First-principles data

Formula  Space group  System  Functional  Remark  Result
FeSi-type RuGe(001) surface  -  film 4.8 angstroms in thickness  DFT (PBEsol)  doubtful: the cells may differ in a second way, such as a distortion that only some of them made, so their differences needn't come from the stated change  surface energy 1.5 J m-2
Eu₃LuHg₂Cd₂  P4̄m2  -  MACE-MPA-0 (machine-learned potential)  -  atomic volume 29 Å3/atom
body-centered cubic W(111) surface  -  film 14.6 angstroms in thickness  DFT (PBEsol)  -  nearest-neighbor distance averaged over all atoms 2.630 Å; distance between the top and bottom atomic planes of the slab 13.11 Å; shortest interatomic distance 2.480 Å
ZrSnS₄(110) surface  Imma  film 5.1 angstroms in thickness  DFT (r2SCAN)  doubtful: it includes the strain energy of another functional's geometry  surface energy 0.4 J m-2
W₂MoS₃Se₃  Cm  2D form, layer count 2  DFT (LDA)  doubtful  EA 3.7 eV
InGaMgO₄  R3m  substitutional N on the O site (next to 3 In and 1 Mg), 6.25% N-doped  DFT (PBEsol)  -  total magnetization of the cell 1 μ_B; largest atomic spin magnetic moment 0.496 μ_B
oP10-FeB₄(010) surface  -  film 10.5 angstroms in thickness  DFT (PBEsol)  doubtful  density of states N(E) averaged over approximately EF ± 0.2 eV 0.256 states/eV per atom
Sc₂InN₃  Immm  -  PET-OMAD-S (machine-learned potential)  -  enthalpy of formation -1.3 eV/atom
GeSc₂Te₄(100) surface  I4̄m2  film 11.7 angstroms in thickness  DFT (PBE)  -  IP 4.8 eV
WMoS2O2  Cmmm  -  DFT (PBE)  doubtful: it includes the strain energy of another functional's geometry  enthalpy of formation -1.1 eV/atom
Al₂PSb  Pmm2  -  DFT (PBEsol)  -  VRH shear modulus G 35.75 GPa; E_Hill 90.95 GPa; Voigt-Reuss-Hill Poisson ratio ν_VRH 0.272; empirically estimated Vickers hardness 5.398 GPa; speed of sound (longitudinal, polycrystalline) 5.709 km/s; polycrystalline shear wave velocity 3.195 km/s
Hf2ZrTiO8  I-42m  -  optB88-vdW  -  theoretical largest energy gap near the Fermi level 3.329 eV; theoretical energy of the lowest unoccupied state relative to the highest occupied state 3.329 eV
Pt₂Al₃  P3̄m1  -  DFT (PBE)  -  density of states N(E) averaged over approximately EF ± 0.4 eV 0.189 states/eV per atom
InAlS₃(112̄0) surface  R3c  film 12.7 angstroms in thickness  DFT (LDA)  doubtful: it includes the strain energy of another functional's geometry  surface energy 0.7 J m-2
Zn₃Ge(100) surface  I4/mmm  film 8.1 angstroms in thickness  DFT (PBE)  -  surface energy 0.5 J m-2
InCu₇O₄  C2/m  neutral missing Cu atom (site 4 of 4), 24-atom supercell, referenced to the pure elements  MACE-MPA-0+D3(BJ) (machine-learned potential)  -  ΔEf 0.0 eV